Computed values

Nb1 O8 V3 (Cmmm) by DFT-PBE -> average DOS within approximately ±0.4 eV of the Fermi level 0.453 states/eV per atom, spin polarization P close to the Fermi level 92.54 %, maximum local spin moment 1.351 μ_B
Ge1 Mo1 Si3 W1 (P4mm) by DFT (LDA) -> average DOS within approximately ±0.4 eV of the Fermi level 0.137 states/eV per atom
Hf1 Ti2 W8 Zr1 (P3m1), (0001) biaxial strain, ε = +1.2% by DFT-PBE -> average DOS within approximately ±0.4 eV of the Fermi level 0.583 states/eV per atom, strain energy 5.833 meV/atom, mean biaxial stress (tension positive) 4.242 GPa
Mo3 N6 Nb1 Ti2 (P3m1) by DFT (LDA) -> average DOS within approximately ±0.4 eV of the Fermi level 0.536 states/eV per atom
Mo1 S2 Te6 W3 (Pm) by DFT-PBEsol -> average DOS within approximately ±0.4 eV of the Fermi level 0.316 states/eV per atom
Nb1 Se4 W1 (P-3m1), (0001) biaxial strain, ε = -0.8% by rev-vdW-DF2 -> average DOS within approximately ±0.4 eV of the Fermi level 0.416 states/eV per atom, strain energy 1.872 meV/atom, mean biaxial stress (tension positive) -1.676 GPa
ordered Hf0.125Zr0.875N (C2/m), (001) biaxial strain, ε = -0.75% by DFT-PBEsol -> average DOS within approximately ±0.4 eV of the Fermi level 0.313 states/eV per atom, strain energy 1.874 meV/atom, mean biaxial stress (tension positive) -3.483 GPa
ordered Sn1.5Ge0.5C (P6_3mc) by DFT-PBEsol -> average DOS within approximately ±0.4 eV of the Fermi level 0.225 states/eV per atom
ordered Co2Ge0.5Si0.5 (Pmc2_1) by DFT-PBEsol -> average DOS within approximately ±0.4 eV of the Fermi level 1.071 states/eV per atom, spin polarization P close to the Fermi level -8.85 %, maximum local spin moment 0.410 μ_B
W5GeSi9 (Imm2), -1.2% uniaxial strain along [010] by DFT-PBEsol -> average DOS within approximately ±0.4 eV of the Fermi level 0.146 states/eV per atom, strain energy 2.454 meV/atom, uniaxial tensile stress (negative in compression) -4.661 GPa
HfTi2TaO8 (Pm), on the lattice of HfTi2VO8 by DFT-r2SCAN -> average DOS within approximately ±0.4 eV of the Fermi level 0.333 states/eV per atom, spin polarization P close to the Fermi level 63.29 %, maximum local spin moment 0.316 μ_B
Co7Si4 (P-6m2), spins ferromagnetic by DFT (LDA) (remark: doubtful: the average over energy may be far from the value at the Fermi level itself, and can even change the other way) -> average DOS within approximately ±0.4 eV of the Fermi level 1.120 states/eV per atom
MnFe2Ni3 (C2/m), -1.5% biaxial strain in the (100) plane by DFT-PBEsol -> average DOS within approximately ±0.4 eV of the Fermi level 1.078 states/eV per atom, spin polarization P close to the Fermi level 10.93 %, maximum local spin moment 2.451 μ_B, strain energy 4.859 meV/atom, mean biaxial stress (tension positive) -5.011 GPa
ordered Y5Ge1.5Si1.5 (P-62m), uniaxial strain ε = -1.5% along [0001] by DFT-PBE (remark: doubtful: the average over energy may be far from the value at the Fermi level itself, and can even change the other way) -> average DOS within approximately ±0.4 eV of the Fermi level 0.657 states/eV per atom
Au1 Cu1 Sn2 (C2/m), uniaxial strain ε = -2% along [001] by DFT-PBEsol -> average DOS within approximately ±0.4 eV of the Fermi level 0.367 states/eV per atom
AlB2-type tungsten diboride by DFT-PBEsol -> average DOS within approximately ±0.4 eV of the Fermi level 0.437 states/eV per atom